First-principles data

crystal & symmetry & system & method & remark & result \\
\hline
InGaZnO4 & P2/m & Ag on Ga's site, with its cations ordered, in its lowest form at each charge & HSE06 & the supercell may bias an open shell's anisotropy; not checked against measurements & CTL (+1/0) referenced to the valence band edge, cell volume changed hydrostatically by -1.5% 0.282 eV; CTL (+1/0) referenced to the valence band edge, cell volume changed hydrostatically by +1.5% 0.359 eV; ε(+1/0) − E_VBM at -2% biaxial (001) strain 0.547 eV; ε(+1/0) − E_VBM at +2% biaxial (001) strain 0.143 eV; (+1/0) charge transition level above the VBM at -1% strain under uniaxial stress along [100] 0.378 eV; (+1/0) charge transition level above the VBM at +1% strain under uniaxial stress along [100] 0.259 eV \\
amorphous SiO2 (4.1 OH per nm²) with Ru(tmm)(CO)3 chemisorbed as O-Ru(CO)3(tmm·H)* via H transfer from O-H* to the tmm ligand & - & reaction Ru(CO)3(tmm·H)* + H2 → Ru(CO)2(tmm·H)(H2)* + CO, 1.45 nm² of surface per supercell & optB88-vdW//r2SCAN+rVV10 & not checked against measurements; one patch of a glass that a learned potential made; the slab has a lower form & ΔEr for forming the adsorbed products from the non-interacting reactants 0.94 eV; energy of the separated products relative to the separated reactants 1.14 eV; energy of desorption of the volatile product 0.20 eV \\